We ran OFR2 on ordered CaGa2Sn0.75Ge0.25 in I4/mmm and found that its density of states within about 0.4 eV of the Fermi energy is 0.451 states/eV per atom.